[harmonic transition-state theory on RPBE//rev-vdW-DF2] the reaction MoF6* + SiH3* → MoF5* + SiH3F* on Mo(321) (remark: only an estimate, as no saddle converged; a reactant or product has no intact minimum): log10 of the reverse rate constant in s⁻¹ at 300 °C, per site at unit coverages = -4.0
[harmonic transition-state theory on r²SCAN+rVV10//rev-vdW-DF2] reaction Ru(cod)(CO)3* + O* → Ru(cod)(CO)2* + CO2* on Ru(0001), cod: 1,5-cyclooctadiene (remark: the same calculation in rev-vdW-DF2 missed its lab check on barriers; only an estimate, as no saddle converged): log10 of the reverse rate constant in s⁻¹ at 300 °C, per site at unit coverages = 4.1